Computed values

compound  symmetry  system  functional  remark  result
In3GaAl4As8  Pm  -  DFT-r2SCAN  -  calculated widest band gap in the vicinity of the Fermi level 1.222 eV; calculated electronic gap between occupied and empty levels 1.222 eV
Ba3CaSe4  P4/mmm  neutral Ba vacancy (site 1 of 2), 32-atom cell  DFT (LDA)  doubtful: the moment doesn't fit the electron count, so bands are partly filled on this k-mesh  calculated widest band gap in the vicinity of the Fermi level 2.321 eV; calculated electronic gap between occupied and empty levels 0.000 eV
SnSi3C2Ge2  C2  -  TPSSh  -  calculated widest band gap in the vicinity of the Fermi level 0.756 eV; calculated electronic gap between occupied and empty levels 0.756 eV
tetragonal ordered Sn0.875Ge0.125O  P4mm, No. 99  -  DFT-HSE06  -  calculated widest band gap in the vicinity of the Fermi level 0.456 eV; calculated electronic gap between occupied and empty levels 0.456 eV
monoclinic Cs2Po2Zn  C2/c, No. 15  point defect K_Cs, 1-in-12 replacement  DFT-PBEsol  -  calculated widest band gap in the vicinity of the Fermi level 1.370 eV; calculated electronic gap between occupied and empty levels 1.370 eV
triclinic CuInS5Zn3  P1, No. 1  point defect Cl_S (site 2 of 10), x_Cl = 5%  SCAN0  doubtful  calculated widest band gap in the vicinity of the Fermi level 1.638 eV
Si8Ge3Sn5  P1  -  mBEEF  -  calculated widest band gap in the vicinity of the Fermi level 0.468 eV; calculated electronic gap between occupied and empty levels 0.468 eV
rhombohedral ordered SnGe0.5Si1.5N4  R3m, No. 160  -  DFT-HSE06  -  calculated widest band gap in the vicinity of the Fermi level 2.851 eV; calculated electronic gap between occupied and empty levels 2.851 eV